Calculated properties

PBE+D3 gives InGa3Sb4 (Amm2) an energy of formation of -0.2 eV per atom.
r2SCAN gives SnCrO5 (Pm) (remark: doubtful: it includes the strain energy of another functional's geometry) an energy of formation of -1.5 eV per atom.
r2SCAN+rVV10 predicts that ZrMg7 (Fm-3m) (remark: doubtful: it includes the strain energy of another functional's geometry) has an energy of formation of 0.1 eV per atom.
r2SCAN gives ordered ZnIn0.5Al1.5O4 (R-3m) an energy of formation of -2.6 eV per atom.
PBEsol predicts that Be3CdS2Te2 (Cmm2) has an energy of formation of -0.5 eV per atom.
PBEsol predicts that Mn3NiO (P4/mmm) has an energy of formation of -0.2 eV per atom.
LDA gives VB2 (P63/mmc) (remark: doubtful: it includes the strain energy of another functional's geometry) an energy of formation of -0.7 eV per atom. As measured, VB2 (P6/mmm) has a formation enthalpy of -203.76 kJ/mol, or -0.70394 eV/atom (298 K).
PBEsol gives YSc2N3 (I4/mmm) an energy of formation of -2.0 eV per atom.
PBEsol predicts that Zr2LaKO6 (Pmm2) (remark: doubtful: it includes the strain energy of another functional's geometry) has an energy of formation of -3.3 eV per atom.
PET-OMat-S (machine-learned potential) predicts that Mn2PCl (P3m1) (remark: not the ground state; doubtful: it relaxed to a cell whose proportions differ from the given one's by over 8%) has an energy of formation of -0.2 eV per atom.
SevenNet-0 (machine-learned potential) predicts that Ta2PbLi2O7 (I4/mmm) has an energy of formation of -2.5 eV per atom.
MACE-MPA-0 (machine-learned potential) gives K2ZnC2O6 (R-3m) an energy of formation of -1.8 eV per atom.
PBEsol gives C15 Ni2Ca (Fd-3m) an energy of formation of -0.2 eV per atom.
PBEsol predicts that VCrN2 (P4/mmm) (remark: doubtful) has an energy of formation of -0.9 eV per atom.
TPSS predicts that InCuNaS3 (Imm2) (remark: doubtful: it includes the strain energy of another functional's geometry) has an energy of formation of -0.4 eV per atom.
r2SCAN gives W2VTa3N6 (Pmm2) an energy of formation of -1.0 eV per atom.